Simulation summary

## N dangling bond (backed by two Si) near the interface of Si3N4 on the polar faces of GaN, 5.4 Å inside the a-Si3N4 layer, measured from interface 1 with the Ga-face (0001) of GaN
TASK results
remark: one site in one model; the same calculation in HSE06 missed its lab check
energy of the +1/0 transition level relative to the valence-band edge of GaN: 0.82 eV
energy of the 0/-1 transition level relative to the valence-band edge of GaN: 1.33 eV

## an O vacancy near the interface of Al2O3 on GaN(0001), 1.1 Å into the amorphous Al2O3 from interface 2, the N face, (000-1), of GaN against Al2O3
TASK results
remark: one site in one model; a nearby site is lower; a lower state of another sort isn't counted; a lower structure may be missing; the same calculation in HSE06 missed its lab check
energy of the +2/+1 transition level relative to the valence-band edge of GaN: 0.59 eV

## an N vacancy near the interface of SiO2 on GaN(1-100), 0.5 Å into the GaN from interface 1
DFT-r2SCAN results
remark: one site in one model; a metastable level in HSE06; includes a wider rearrangement of the stack; the same calculation in HSE06 missed its lab check
energy of the +2/+1 transition level relative to the valence-band edge of GaN: 0.82 eV